Compound	System	Functional	Ionization potential (IP) [eV]
Mg$_{2}$Ga$_{2}$S$_{5}$	freestanding sheet, double layer, interlayer rotation 180°, S–S eclipsed across the interface	MS0	5.8